Relaxed structures from a DFT study of interstitial O near the interface of amorphous HfO2 on amorphous In2O3

They can include metastable forms and reference structures, such as a clean host or a free molecule. Learned potentials proposed many of the starting structures, and made any amorphous part.

A periodic cell (Hf40In52O159), relaxed in r2SCAN:
251
Lattice="11 0 0 0 11 0 0 0 26.2338" pbc="T T T"
O 10.871 9.506 0.021
Hf 7.703 8.166 0.212
Hf 5.597 5.478 0.335
O 9.507 7.164 0.268
O 5.823 9.477 0.263
O 10.97 4.594 0.436
O 3.902 6.448 0.526
In 9.814 0.242 0.619
O 1.066 0.837 0.571
In 1.801 5.71 0.575
O 7.712 0.891 0.742
O 2.711 3.692 0.995
O 2.79 9.68 1.119
In 5.717 0.349 1.394
In 0.759 2.918 1.417
In 4.312 8.291 1.407
O 3.772 1.28 1.596
O 6.526 7.191 1.655
O 8.668 9.369 1.661
O 9.908 1.986 1.871
In 10.723 8.339 1.904
In 7.93 2.862 2.041
O 5.574 4.615 2.115
O 1.51 7.257 2.086
In 2.128 0.151 2.456
O 6.092 2.03 2.63
In 4.18 3.076 2.698
O 1.029 4.759 2.893
O 8.239 4.689 3.104
O 0.214 10.178 3.095
O 5.648 10.155 3.217
O 1.374 1.95 3.286
In 7.511 9.156 3.334
O 4.274 7.484 3.381
In 6.476 5.951 3.459
In 10.164 5.333 3.604
O 9.969 7.443 3.703
In 2.37 6.432 3.783
In 10.298 1.385 3.893
O 8.264 1.938 4.045
O 3.497 4.515 4.179
In 6.353 0.927 4.526
O 7.135 7.58 4.531
O 2.721 10.534 4.479
O 4.34 1.994 4.623
O 10.423 3.399 4.711
In 1.568 3.597 4.664
In 4.277 9.027 4.841
O 7.922 10.4 4.94
In 0.846 9.592 5.074
O 2.273 8.024 5.28
In 8.309 3.579 5.424
O 6.412 5.007 5.399
O 1.255 5.579 5.556
In 8.957 7.502 5.641
O 10.725 0.442 5.683
O 9.252 5.478 5.683
In 4.804 3.703 5.797
In 3.224 0.853 6.105
O 6.705 2.395 6.137
O 5.157 10.695 6.127
O 1.841 2.524 6.425
O 10.393 8.844 6.462
O 4.66 7.905 6.624
In 9.019 10.509 6.659
In 10.764 4.906 7.033
In 2.645 6.684 6.974
In 6.045 6.307 7.125
O 4.203 5.173 7.24
O 7.617 7.872 7.213
O 4.242 2.311 7.425
O 9.658 3.045 7.368
In 0.347 1.533 7.515
O 1.901 10.82 7.518
In 6.036 1.296 7.735
In 5.778 9.272 7.883
O 1.609 4.961 8.099
O 7.439 10.721 8.082
O 10.131 6.44 8.339
O 10.162 0.029 8.387
In 2.983 3.536 8.533
O 7.325 5.108 8.54
O 1.734 7.63 8.564
In 0.362 9.162 8.559
O 4.709 10.911 8.888
In 8.291 7.088 9.095
O 5.932 7.537 9.086
O 1.552 2.058 9.33
In 8.74 3.408 9.28
O 6.679 2.346 9.447
In 2.671 0.221 9.528
In 0.772 5.974 9.711
O 9.551 8.823 9.716
O 10.531 4.224 9.883
In 8.66 10.755 10.007
In 6.075 4.412 10.098
O 4.101 4.001 10.191
O 1.376 9.868 10.373
O 9.362 1.711 10.586
In 5.595 0.845 10.656
O 6.567 9.914 10.731
In 0.399 2.765 11.07
In 5.62 7.821 11.122
O 7.883 4.199 11.206
O 7.927 7.213 11.19
O 3.65 0.935 11.284
O 3.526 7.295 11.265
O 1.711 4.668 11.433
O 0.456 7.089 11.418
O 5.748 5.747 11.718
In 9.697 8.206 11.8
In 3.675 5.282 11.95
In 1.979 8.541 11.858
O 8.884 10.156 12.166
O 6.76 1.198 12.281
In 8.339 2.534 12.362
In 7.701 5.739 12.73
O 1.098 1.675 12.766
O 10.247 3.639 12.798
In 3.143 2.073 12.949
In 0.305 5.41 12.879
In 6.884 10.172 12.867
O 5.812 8.431 13.139
O 4.425 3.629 13.155
O 0.188 9.028 13.261
O 9.555 6.69 13.392
O 3.114 9.065 13.532
In 10.025 10.695 13.835
O 9.324 1.633 13.994
O 7.211 3.495 14.053
O 4.093 6.035 14.212
O 1.54 4.039 14.259
O 1.019 6.519 14.509
O 5.955 0.021 14.61
Hf 0.197 2.603 14.555
O 6.879 5.963 14.623
O 3.417 1.023 14.696
Hf 4.493 8.077 14.741
In 2.097 10.363 14.744
Hf 5.42 4.322 14.8
O 7.33 0.352 15.023
Hf 10.521 7.769 15.026
O 8.976 9.192 14.987
O 0.436 0.513 15.168
Hf 2.476 5.476 15.517
Hf 8.009 2.361 15.584
O 9.719 3.69 15.616
O 1.034 8.834 15.803
O 6.081 8.332 15.907
O 3.613 3.843 15.957
O 3.715 9.763 16.118
Hf 4.743 0.662 16.225
O 5.937 2.587 16.19
O 9.359 6.536 16.293
O 3.291 7.213 16.304
Hf 7.203 6.86 16.448
O 9.159 0.984 16.558
O 0.923 2.451 16.575
O 5.717 5.382 16.699
Hf 8.208 10.171 16.667
Hf 9.438 4.745 17.291
O 6.196 10.701 17.328
O 1.705 5.092 17.356
Hf 2.306 8.606 17.374
O 10.157 9.85 17.359
Hf 0.077 0.765 17.476
O 8.039 3.296 17.464
O 3.598 1.247 17.715
Hf 2.53 3.143 17.664
O 7.984 8.413 17.766
O 1.601 10.47 17.925
Hf 6.235 4.03 18.01
O 0.688 7.508 18.142
O 7.67 5.662 18.238
O 4.393 3.492 18.562
O 10.612 4.478 18.817
O 8.236 10.618 18.847
Hf 10.057 8.589 18.918
O 1.442 1.708 19.002
O 10.036 1.602 19.078
Hf 6.453 9.771 19.1
O 3.221 9.066 19.218
Hf 2.886 0.197 19.42
Hf 1.215 5.852 19.368
O 5.851 7.884 19.376
O 2.111 3.923 19.645
O 3.158 6.267 19.591
O 9.058 7.185 19.946
O 4.94 10.869 19.874
O 6.137 4.512 20.077
Hf 0.205 2.963 20.164
Hf 7.149 6.445 20.204
O 10.42 9.946 20.32
Hf 8.877 0.656 20.449
Hf 4.072 3.719 20.529
Hf 4.021 7.679 20.528
O 7.163 1.857 20.637
O 0.473 7.503 20.615
O 3.615 1.765 20.841
O 7.088 10.259 21.096
O 0.281 4.965 21.196
O 1.891 10.777 21.236
O 8.407 5.171 21.328
O 9.546 2.54 21.373
O 5.482 6.67 21.51
Hf 5.596 0.829 21.567
Hf 0.829 9.134 21.777
Hf 7.429 3.534 21.865
Hf 9.882 6.558 21.856
O 1.059 2.506 22.019
O 3.172 4.757 21.996
O 7.787 7.632 22.01
O 2.765 8.085 22.047
O 5.346 2.907 22.171
O 9.268 0.168 22.406
O 9.998 8.553 22.666
O 4.23 10.933 22.729
Hf 2.451 1.098 22.836
Hf 8.018 9.587 22.885
Hf 1.301 4.476 23.035
O 6.446 4.812 23.237
O 0.65 6.503 23.205
Hf 10.207 1.818 23.3
Hf 6.474 6.831 23.38
O 6.75 0.362 23.539
O 8.19 2.813 23.545
Hf 4.423 4.425 23.627
O 6.146 8.858 23.66
O 0.786 0.618 23.822
O 2.975 2.848 23.832
O 1.153 9.061 23.842
O 9.207 6.303 23.909
O 10.736 3.692 24.023
O 4.542 6.466 23.956
Hf 2.614 7.331 24.017
O 2.482 5.251 24.527
Hf 5.013 10.325 24.541
Hf 10.46 7.894 24.698
O 8.572 9.047 24.811
O 3.122 0.45 24.865
O 3.518 8.929 24.926
O 9.344 1.16 25.038
Hf 7.41 1.795 25.115
In 9.386 4.779 25.352
O 6.879 6.584 25.42
O 4.973 3.893 25.514
O 5.465 1.144 25.6
O 1.268 7.385 25.62
Hf 1.78 10.106 25.578
In 3.535 2.255 25.884
O 7.806 3.642 26.212

A periodic cell (Hf40In52O159, charge +1, net moment 1 μB), relaxed in r2SCAN:
251
Lattice="11 0 0 0 11 0 0 0 26.2338" pbc="T T T"
O 10.881 9.482 0.017
Hf 7.711 8.122 0.237
Hf 5.573 5.466 0.319
O 9.522 7.155 0.309
O 5.823 9.461 0.281
O 10.955 4.561 0.408
O 3.877 6.428 0.521
O 1.047 0.831 0.568
In 1.787 5.67 0.594
In 9.816 0.21 0.672
O 7.71 0.863 0.768
O 2.696 3.668 0.991
O 2.781 9.681 1.125
In 5.702 0.334 1.41
In 0.732 2.892 1.393
In 4.286 8.273 1.397
O 3.761 1.275 1.601
O 6.476 7.166 1.629
O 8.652 9.348 1.676
O 9.877 1.986 1.908
In 10.725 8.317 1.896
In 7.895 2.861 2.045
O 5.571 4.595 2.098
O 1.529 7.254 2.067
In 2.103 0.157 2.453
O 6.076 2.007 2.661
In 4.176 3.071 2.692
O 0.975 4.756 2.87
O 0.18 10.187 3.041
O 8.193 4.696 3.104
O 1.336 1.958 3.283
In 7.476 9.211 3.344
O 5.593 10.167 3.251
O 4.277 7.48 3.395
In 6.402 5.982 3.453
In 10.116 5.354 3.576
In 2.357 6.445 3.771
O 10.06 7.471 3.755
In 10.264 1.467 3.939
O 8.225 2 4.102
O 3.488 4.527 4.148
O 7.175 7.585 4.48
O 2.649 10.57 4.501
In 6.301 0.958 4.591
In 1.575 3.609 4.62
O 4.304 2.017 4.654
O 10.423 3.455 4.818
In 4.216 9.064 4.833
O 7.863 10.456 4.948
In 0.756 9.576 4.998
O 2.226 8.058 5.246
In 8.185 3.656 5.405
O 6.339 5.049 5.41
O 1.28 5.599 5.526
O 9.176 5.504 5.618
O 10.696 0.474 5.69
In 8.949 7.529 5.66
In 4.745 3.725 5.827
In 3.17 0.884 6.13
O 6.641 2.429 6.222
O 5.065 10.712 6.167
O 1.808 2.575 6.415
O 10.35 8.915 6.463
O 4.583 7.936 6.632
In 8.966 10.568 6.66
In 10.74 4.871 6.869
In 2.591 6.743 6.949
In 5.972 6.362 7.146
O 4.124 5.216 7.231
O 7.543 7.931 7.161
In 0.294 1.616 7.508
O 4.164 2.35 7.496
O 9.641 3.112 7.48
O 1.859 10.921 7.613
In 5.977 1.4 7.899
In 5.7 9.358 7.866
O 1.487 5.023 8.103
O 7.383 10.792 8.07
O 9.955 6.393 8.157
O 10.094 0.127 8.399
In 2.925 3.657 8.55
O 1.636 7.731 8.501
In 0.403 9.376 8.526
O 7.246 5.159 8.587
In 8.223 7.191 9.043
O 4.693 10.955 9.027
O 5.935 7.661 9.096
O 1.454 2.191 9.338
In 8.699 3.59 9.331
In 0.537 6.18 9.527
In 2.663 0.392 9.588
O 6.579 2.391 9.639
O 9.613 8.833 9.651
In 8.597 10.788 9.986
O 10.415 4.489 10.145
O 4.016 4.311 10.154
In 6.015 4.476 10.174
O 1.356 10.006 10.423
O 9.285 1.82 10.594
O 6.68 10.017 10.801
In 5.567 0.824 10.903
In 0.222 2.801 11.018
O 7.969 7.31 11.153
In 5.741 8.06 11.155
O 3.588 1.266 11.277
O 7.812 4.25 11.293
O 3.623 7.511 11.25
O 0.573 7.04 11.401
O 1.844 4.405 11.696
O 5.78 5.959 11.698
In 9.768 8.233 11.728
In 2.008 8.624 11.837
In 3.718 5.537 11.947
O 9.037 10.23 12.063
In 8.278 2.584 12.438
O 6.783 1.145 12.507
O 0.885 1.586 12.669
In 2.822 2.672 12.652
In 7.695 5.858 12.705
In 0.278 5.396 12.833
O 10.205 3.644 12.886
O 4.501 3.79 13.074
O 5.882 8.712 13.21
O 0.236 9.018 13.211
O 9.564 6.753 13.327
In 7.264 10.265 13.303
In 10.534 10.992 13.252
O 3.102 9.117 13.545
O 9.274 1.532 14.016
O 7.22 3.496 14.156
O 4.022 6.127 14.176
O 4.593 1.196 14.268
O 3.264 1.267 14.346
O 1.589 3.902 14.286
Hf 0.125 2.612 14.63
O 6.795 6.041 14.563
O 0.884 6.406 14.566
Hf 4.55 8.136 14.698
Hf 5.43 4.338 14.78
O 8.834 9.224 14.823
In 2.14 10.3 14.912
Hf 10.443 7.847 14.974
O 0.505 0.505 15.097
O 7.024 0.344 15.213
Hf 2.466 5.512 15.51
Hf 7.979 2.249 15.618
O 9.71 3.652 15.653
O 1.074 8.72 15.774
O 3.629 3.866 15.911
O 6.104 8.392 15.929
O 3.969 9.934 15.883
O 9.311 6.532 16.224
Hf 5.085 0.59 16.326
O 5.949 2.623 16.279
O 3.301 7.285 16.305
Hf 7.192 6.867 16.431
O 9.2 0.958 16.633
O 0.93 2.398 16.6
Hf 8.25 10.151 16.582
O 5.729 5.396 16.678
O 10.21 9.731 17.204
Hf 9.427 4.748 17.298
O 1.748 5.075 17.35
Hf 0.116 0.702 17.465
O 8.061 3.271 17.486
Hf 2.162 8.435 17.469
O 6.36 10.724 17.536
O 3.733 1.209 17.634
Hf 2.582 3.118 17.63
O 7.977 8.395 17.733
O 1.727 10.428 17.732
Hf 6.255 4.03 17.987
O 7.68 5.656 18.233
O 0.582 7.436 18.181
O 4.407 3.504 18.542
O 10.624 4.414 18.799
Hf 9.935 8.636 18.908
O 8.458 10.382 18.933
O 1.521 1.616 18.966
O 10.11 1.509 19.1
O 3.159 9.008 19.212
Hf 6.595 9.635 19.183
Hf 2.962 0.125 19.364
Hf 1.195 5.784 19.412
O 5.868 7.796 19.359
O 2.136 3.861 19.625
O 3.125 6.277 19.551
O 4.987 10.687 19.903
O 9.044 7.186 19.958
O 6.17 4.441 20.085
Hf 0.26 2.886 20.151
Hf 7.161 6.366 20.241
O 10.546 9.905 20.311
Hf 8.944 0.598 20.494
Hf 4.117 3.639 20.52
Hf 4.035 7.641 20.519
O 7.217 1.77 20.635
O 0.508 7.403 20.673
O 3.71 1.675 20.766
O 7.158 10.198 21.119
O 0.302 4.881 21.193
O 1.977 10.712 21.213
O 8.452 5.104 21.318
O 9.598 2.472 21.385
O 5.488 6.629 21.515
Hf 5.63 0.749 21.556
Hf 0.882 9.069 21.767
Hf 7.468 3.465 21.863
Hf 9.909 6.511 21.873
O 1.115 2.431 21.996
O 3.213 4.692 21.967
O 7.806 7.564 22.035
O 2.808 8.024 22.061
O 5.385 2.829 22.164
O 9.318 0.098 22.427
O 10.026 8.501 22.669
O 4.27 10.894 22.743
Hf 2.484 1.029 22.827
Hf 8.05 9.525 22.924
Hf 1.339 4.414 23.027
O 6.473 4.762 23.209
O 0.67 6.428 23.213
Hf 10.244 1.751 23.325
Hf 6.486 6.782 23.402
O 6.79 0.303 23.553
O 8.228 2.769 23.556
Hf 4.45 4.368 23.615
O 6.163 8.809 23.674
O 0.826 0.55 23.825
O 3.003 2.794 23.81
O 1.177 9 23.844
O 9.235 6.251 23.925
O 10.783 3.618 24.017
O 4.57 6.406 23.985
Hf 2.633 7.276 24.036
O 2.515 5.192 24.508
Hf 5.032 10.282 24.564
Hf 10.478 7.844 24.715
O 8.588 8.989 24.829
O 3.144 0.412 24.872
O 3.53 8.886 24.945
O 9.369 1.103 25.06
Hf 7.431 1.737 25.125
In 9.385 4.685 25.309
O 6.912 6.528 25.427
O 4.98 3.856 25.51
O 5.478 1.111 25.604
O 1.272 7.324 25.622
Hf 1.782 10.081 25.567
In 3.538 2.23 25.879
O 7.814 3.582 26.203

A periodic cell (Hf40In52O159, charge +1, net moment 1 μB), relaxed in r2SCAN:
251
Lattice="11 0 0 0 11 0 0 0 26.2338" pbc="T T T"
O 10.874 9.501 0.007
Hf 7.719 8.143 0.202
Hf 5.659 5.437 0.328
O 9.53 7.149 0.254
O 5.834 9.454 0.273
O 10.988 4.586 0.433
In 1.837 5.682 0.515
O 3.95 6.395 0.515
In 9.824 0.242 0.628
O 1.063 0.832 0.581
O 7.721 0.897 0.746
O 2.722 3.671 0.999
O 2.78 9.668 1.116
In 4.287 8.262 1.345
In 5.726 0.332 1.395
In 0.763 2.909 1.42
O 3.781 1.263 1.599
O 6.575 7.133 1.629
O 8.681 9.358 1.647
O 9.91 1.988 1.902
In 10.753 8.309 1.868
In 7.927 2.857 2.048
O 1.541 7.211 2.049
O 5.617 4.575 2.116
In 2.128 0.139 2.457
O 6.104 2.001 2.652
In 4.203 3.056 2.693
O 1.023 4.725 2.918
O 0.228 10.14 3.073
O 8.236 4.666 3.19
O 5.652 10.164 3.246
O 1.366 1.931 3.304
O 4.313 7.463 3.347
In 7.522 9.184 3.316
In 6.425 5.975 3.457
In 10.178 5.329 3.625
In 2.398 6.404 3.747
O 10.018 7.436 3.703
In 10.3 1.408 3.934
O 8.268 1.942 4.076
O 3.522 4.509 4.166
O 7.136 7.601 4.504
O 2.715 10.527 4.503
In 6.362 0.927 4.559
O 4.341 1.992 4.643
In 1.602 3.575 4.659
O 10.438 3.412 4.809
In 4.287 9.025 4.807
In 0.825 9.543 5.033
O 7.935 10.388 4.956
O 2.283 8.001 5.231
In 8.264 3.642 5.376
O 6.399 5.038 5.41
O 1.3 5.557 5.571
In 8.942 7.522 5.596
O 10.747 0.418 5.698
O 9.272 5.506 5.74
In 4.811 3.702 5.807
In 3.227 0.846 6.125
O 6.711 2.421 6.169
O 5.159 10.699 6.156
O 1.852 2.538 6.449
O 10.405 8.814 6.48
O 4.654 7.911 6.604
In 9.034 10.49 6.675
In 2.65 6.691 6.942
In 10.82 4.835 6.989
In 6.033 6.321 7.149
O 4.188 5.176 7.241
O 7.648 7.845 7.216
O 4.245 2.311 7.446
In 0.348 1.553 7.535
O 9.712 3.057 7.483
O 1.913 10.869 7.601
In 6.05 1.333 7.793
In 5.754 9.309 7.868
O 7.45 10.735 8.099
O 1.588 4.965 8.153
O 10.164 0.051 8.402
In 2.998 3.559 8.528
O 10.093 6.176 8.534
O 1.671 7.632 8.504
O 7.283 5.128 8.59
In 0.425 9.262 8.581
O 4.729 10.937 8.944
In 8.247 7.123 9.13
O 5.912 7.583 9.067
In 8.697 3.48 9.313
O 1.516 2.137 9.375
O 6.667 2.36 9.519
In 2.693 0.312 9.587
O 9.595 8.79 9.664
In 0.941 6.041 9.799
O 10.394 4.494 10.033
In 8.694 10.789 9.994
O 4.04 4.083 10.211
In 6.027 4.419 10.153
O 1.412 9.92 10.402
O 9.415 1.828 10.583
In 5.632 0.795 10.749
O 6.588 9.882 10.79
In 0.383 2.85 11.093
In 5.569 7.888 11.108
O 3.468 7.333 11.221
O 7.913 7.289 11.193
O 3.676 1.006 11.324
O 7.826 4.244 11.272
O 1.666 4.715 11.486
O 0.497 7.143 11.479
O 5.712 5.824 11.704
In 9.721 8.221 11.804
In 1.991 8.618 11.917
In 3.655 5.346 12.006
O 9.016 10.218 12.035
O 6.905 1.113 12.289
In 8.33 2.59 12.404
In 7.647 5.856 12.735
O 1.073 1.688 12.776
O 10.248 3.683 12.801
In 7.053 10.084 12.945
In 3.122 2.125 12.987
In 0.24 5.502 12.973
O 4.437 3.659 13.148
O 5.834 8.415 13.138
O 0.228 9.058 13.316
O 9.506 6.766 13.409
O 3.184 9.143 13.536
In 10.129 10.788 13.707
O 9.332 1.658 14.018
O 7.18 3.436 14.13
O 1.543 4.079 14.248
O 4.012 6.089 14.18
O 5.865 0.046 14.539
Hf 0.201 2.645 14.562
O 6.775 5.943 14.615
O 0.825 6.502 14.734
Hf 4.521 8.128 14.748
O 8.805 9.287 14.659
O 3.407 1.108 14.752
Hf 5.4 4.301 14.826
In 2.16 10.424 14.785
O 7.228 0.383 15.006
O 0.445 0.542 15.182
Hf 10.469 7.97 15.172
Hf 2.447 5.529 15.541
Hf 8.012 2.318 15.629
O 9.712 3.677 15.633
O 6.204 8.418 15.814
O 1.188 8.851 15.751
O 3.589 3.872 15.956
O 3.768 9.776 16.151
Hf 4.781 0.674 16.25
O 5.928 2.582 16.252
O 9.24 6.552 16.279
O 3.359 7.216 16.342
Hf 7.147 6.822 16.457
Hf 8.101 10.038 16.501
O 9.124 0.828 16.563
O 0.899 2.471 16.594
O 5.691 5.353 16.728
O 10.033 9.357 16.916
Hf 9.425 4.768 17.291
Hf 0.075 0.808 17.42
O 1.717 5.095 17.378
Hf 2.3 8.58 17.395
O 6.251 10.746 17.369
O 8.063 3.275 17.485
O 3.556 1.212 17.698
Hf 2.54 3.163 17.674
O 7.812 8.371 17.77
O 1.451 10.429 17.948
Hf 6.245 3.995 18.029
O 0.664 7.51 18.128
O 7.655 5.635 18.25
O 4.396 3.454 18.564
O 10.608 4.486 18.808
Hf 9.946 8.633 18.836
O 8.455 10.406 18.802
O 10.028 1.607 19.035
O 1.437 1.716 18.982
Hf 6.537 9.733 19.086
O 3.169 9.087 19.229
Hf 2.871 0.189 19.413
Hf 1.205 5.864 19.372
O 5.827 7.898 19.385
O 3.148 6.297 19.568
O 2.119 3.926 19.651
O 9.066 7.202 19.903
O 4.955 10.812 19.858
O 6.129 4.494 20.084
Hf 0.205 2.963 20.152
Hf 7.145 6.437 20.2
O 10.474 9.932 20.266
Hf 8.919 0.617 20.425
Hf 4.076 3.699 20.531
Hf 4.022 7.694 20.517
O 7.189 1.827 20.588
O 0.497 7.454 20.64
O 3.63 1.736 20.812
O 7.157 10.263 21.044
O 0.274 4.938 21.201
O 1.896 10.782 21.239
O 8.413 5.159 21.293
O 9.557 2.51 21.356
Hf 5.603 0.807 21.521
O 5.48 6.662 21.493
Hf 0.835 9.118 21.74
Hf 7.442 3.511 21.837
Hf 9.894 6.546 21.839
O 1.067 2.491 22.011
O 3.181 4.744 21.994
O 7.796 7.618 21.986
O 2.779 8.092 22.045
O 5.362 2.874 22.147
O 9.306 0.145 22.379
O 10.009 8.54 22.64
O 4.253 10.935 22.722
Hf 2.458 1.085 22.835
Hf 8.037 9.575 22.877
Hf 1.308 4.46 23.029
O 6.451 4.797 23.206
O 0.659 6.485 23.21
Hf 10.22 1.805 23.295
Hf 6.475 6.819 23.359
O 6.782 0.34 23.529
O 8.196 2.802 23.53
Hf 4.435 4.413 23.621
O 6.155 8.849 23.632
O 0.8 0.62 23.843
O 2.987 2.838 23.826
O 1.16 9.059 23.821
O 9.223 6.29 23.89
O 4.548 6.454 23.936
O 10.746 3.675 24.022
Hf 2.626 7.327 23.996
O 2.492 5.241 24.528
Hf 5.027 10.316 24.525
Hf 10.478 7.882 24.675
O 8.585 9.024 24.791
O 3.137 0.434 24.862
O 3.532 8.914 24.93
O 9.348 1.148 25.035
Hf 7.419 1.784 25.103
In 9.404 4.775 25.345
O 6.896 6.572 25.392
O 4.995 3.866 25.502
O 5.481 1.12 25.596
O 1.289 7.393 25.609
Hf 1.779 10.098 25.56
In 3.546 2.24 25.879
O 7.806 3.657 26.22

A periodic cell (Hf40In52O159, charge +1, net moment 1 μB), relaxed in r2SCAN:
251
Lattice="11 0 0 0 11 0 0 0 26.2338" pbc="T T T"
O 10.884 9.494 0.009
Hf 7.721 8.139 0.212
Hf 5.568 5.488 0.314
O 9.528 7.16 0.275
O 5.836 9.47 0.26
O 10.977 4.578 0.408
O 3.879 6.454 0.521
In 9.834 0.234 0.63
O 1.064 0.839 0.565
In 1.796 5.697 0.575
O 7.729 0.875 0.744
O 2.714 3.683 0.991
O 2.781 9.682 1.114
In 5.724 0.348 1.384
In 0.757 2.912 1.404
In 4.305 8.296 1.393
O 3.777 1.277 1.588
O 6.498 7.187 1.636
O 8.661 9.35 1.669
O 9.902 1.992 1.883
In 10.718 8.334 1.892
In 7.923 2.858 2.031
O 5.57 4.612 2.093
O 1.501 7.252 2.077
In 2.117 0.158 2.445
O 6.091 2.026 2.635
In 4.179 3.076 2.688
O 0.999 4.76 2.895
O 8.228 4.688 3.104
O 0.188 10.198 3.07
O 5.618 10.174 3.229
O 1.366 1.96 3.289
In 7.48 9.184 3.33
In 6.46 5.951 3.442
O 4.252 7.495 3.379
In 10.142 5.351 3.609
O 10.015 7.47 3.739
In 2.354 6.441 3.778
In 10.289 1.423 3.905
O 8.246 1.956 4.075
O 3.489 4.514 4.171
O 7.136 7.579 4.497
O 2.67 10.559 4.496
In 6.33 0.945 4.553
O 4.337 1.994 4.644
In 1.558 3.612 4.657
O 10.412 3.422 4.769
In 4.223 9.043 4.825
In 0.779 9.587 5.035
O 7.861 10.402 4.975
O 2.23 8.048 5.27
In 8.271 3.604 5.43
O 6.387 5.008 5.402
O 1.258 5.595 5.561
In 8.933 7.539 5.638
O 10.701 0.474 5.695
O 9.21 5.508 5.672
In 4.778 3.708 5.806
In 3.185 0.869 6.122
O 6.693 2.392 6.203
O 5.089 10.685 6.159
O 1.835 2.564 6.437
O 10.347 8.899 6.481
O 4.607 7.889 6.616
In 8.981 10.569 6.674
In 10.735 4.959 7.003
In 2.606 6.729 6.979
In 6.014 6.319 7.121
O 4.163 5.187 7.24
O 7.555 7.879 7.182
O 9.634 3.121 7.447
In 0.306 1.612 7.512
O 4.207 2.32 7.467
O 1.852 10.891 7.589
In 6.005 1.358 7.844
In 5.715 9.317 7.811
O 1.543 5.02 8.132
O 7.39 10.754 8.12
O 10.046 6.455 8.332
O 10.106 0.133 8.407
In 2.96 3.616 8.52
O 7.254 5.152 8.602
O 1.673 7.704 8.556
In 0.35 9.279 8.562
O 4.669 10.903 8.981
In 8.237 7.19 9.095
O 5.952 7.712 9.132
O 1.492 2.169 9.345
In 8.708 3.529 9.342
In 2.612 0.33 9.57
O 6.578 2.345 9.625
In 0.694 6.081 9.702
O 9.539 8.888 9.697
O 10.444 4.378 10.042
In 8.628 10.838 10.01
O 4.018 4.167 10.189
In 6.007 4.462 10.169
O 1.303 9.986 10.443
O 9.272 1.83 10.677
In 5.485 0.801 10.761
O 6.664 10.126 11.042
In 0.426 2.909 11.087
O 3.539 7.445 11.226
O 7.89 7.387 11.2
In 5.624 8.014 11.162
O 3.551 1.121 11.314
O 7.821 4.31 11.289
O 0.471 7.172 11.437
O 1.674 4.753 11.532
O 5.714 5.906 11.696
In 9.71 8.283 11.802
In 1.994 8.63 11.874
In 3.643 5.441 11.957
O 9.024 10.31 12.091
O 6.582 1.42 12.519
In 8.43 2.752 12.48
O 0.979 1.597 12.728
In 7.627 5.939 12.731
O 10.305 3.698 12.893
In 0.24 5.542 12.934
In 3.072 2.216 13.061
O 4.436 3.752 13.116
O 5.826 8.575 13.195
In 10.537 0.023 13.286
O 0.214 9.059 13.293
In 7.249 10.069 13.283
O 5.556 1.664 13.371
O 9.504 6.792 13.381
O 3.14 9.099 13.553
O 9.284 1.573 13.997
O 7.283 3.527 14.183
O 1.647 3.912 14.231
O 3.966 6.096 14.156
Hf 0.175 2.649 14.63
O 6.703 6.024 14.576
O 3.518 1.051 14.714
O 0.788 6.419 14.744
O 8.736 9.208 14.692
Hf 5.431 4.308 14.818
Hf 4.508 8.089 14.752
In 2.223 10.405 14.864
O 6.94 0.291 15.066
O 0.483 0.537 15.135
Hf 10.454 8.008 15.141
Hf 2.448 5.492 15.525
Hf 7.976 2.2 15.621
O 9.719 3.616 15.664
O 1.219 8.793 15.735
O 6.183 8.418 15.842
O 3.635 3.862 15.941
O 3.88 9.748 16.087
Hf 4.92 0.629 16.198
O 5.941 2.582 16.242
O 9.246 6.523 16.258
Hf 7.168 6.831 16.447
O 3.361 7.17 16.352
Hf 8.098 10.055 16.487
O 9.148 0.819 16.582
O 0.928 2.43 16.609
O 5.734 5.338 16.706
O 10.064 9.362 16.893
Hf 9.418 4.737 17.295
Hf 0.107 0.754 17.407
O 1.75 5.046 17.369
Hf 2.286 8.502 17.416
O 8.066 3.224 17.475
O 6.281 10.735 17.45
O 3.696 1.164 17.644
Hf 2.596 3.124 17.658
O 7.847 8.361 17.757
O 1.549 10.411 17.858
Hf 6.273 3.977 18.018
O 0.667 7.476 18.139
O 7.673 5.612 18.247
O 4.427 3.436 18.559
O 10.625 4.444 18.793
Hf 9.929 8.612 18.813
O 8.495 10.371 18.81
O 10.097 1.548 19.035
O 1.516 1.665 18.954
Hf 6.579 9.679 19.114
O 3.184 9.042 19.216
Hf 2.94 0.148 19.383
Hf 1.221 5.818 19.381
O 5.853 7.841 19.379
O 2.152 3.887 19.638
O 3.158 6.28 19.557
O 9.079 7.18 19.902
O 4.984 10.726 19.898
Hf 0.257 2.916 20.137
O 6.159 4.459 20.086
Hf 7.163 6.397 20.217
O 10.522 9.886 20.239
Hf 8.955 0.587 20.425
Hf 4.113 3.654 20.531
Hf 4.045 7.66 20.523
O 7.221 1.786 20.587
O 0.53 7.402 20.659
O 3.68 1.692 20.79
O 7.202 10.225 21.048
O 0.306 4.894 21.187
O 1.943 10.738 21.213
O 9.598 2.471 21.34
O 8.448 5.122 21.292
Hf 5.643 0.764 21.538
O 5.498 6.634 21.512
Hf 0.866 9.082 21.732
Hf 7.47 3.475 21.83
Hf 9.92 6.515 21.842
O 1.105 2.45 21.993
O 3.216 4.713 21.979
O 7.817 7.581 21.988
O 5.393 2.837 22.148
O 2.804 8.046 22.056
O 9.343 0.103 22.368
O 10.028 8.509 22.638
O 4.272 10.906 22.723
Hf 2.489 1.048 22.821
Hf 8.061 9.542 22.878
Hf 1.337 4.429 23.024
O 6.481 4.766 23.202
O 0.656 6.438 23.219
Hf 10.248 1.764 23.285
Hf 6.515 6.786 23.382
O 6.798 0.309 23.505
O 8.232 2.764 23.514
Hf 4.459 4.388 23.616
O 6.175 8.818 23.635
O 0.83 0.577 23.827
O 3.007 2.812 23.81
O 1.171 9.02 23.821
O 9.212 6.268 23.895
O 10.774 3.633 24.006
O 4.589 6.42 23.985
Hf 2.642 7.296 24.019
O 2.517 5.216 24.507
Hf 5.043 10.29 24.532
Hf 10.483 7.858 24.686
O 8.592 9.001 24.795
O 3.155 0.421 24.862
O 3.538 8.902 24.925
O 9.368 1.098 25.016
Hf 7.444 1.756 25.097
In 9.405 4.721 25.307
O 6.909 6.546 25.422
O 4.988 3.872 25.511
Hf 1.788 10.088 25.549
O 5.496 1.119 25.573
O 1.286 7.362 25.609
In 3.547 2.238 25.872
O 7.847 3.584 26.183
